TPSS predicts that C4CaMgO12Sr2 [Pm, No. 6] (remark: doubtful: it includes the strain energy of another functional's geometry) has an energy of mixing from SrCaC2O6 and SrMgC2O6 in the Pmc21 structure of -6.197 meV/atom.